According to transition-state theory on RPBE//r²SCAN+rVV10, the etch step (*Si)(*SiH)2SiH + HF(g) → (*SiH)2SiHF + *SiH (HF breaking the Si-Si back bond) on Si(110) with a single hydrogen atom chemisorbed on each first-layer silicon atom (1.25 nm² cell) (remark: r2SCAN+rVV10 missed its lab check on barriers) has a log10 reaction rate (s⁻¹ per free site, from gas, 1 Torr, 25 °C) of -29.5, a log10 reaction rate (s⁻¹ per free site, from gas, 1 Torr, 250 °C) of -15.4 and a log10 reaction rate (s⁻¹ per free site, from gas, 1 Torr, 600 °C) of -7.8.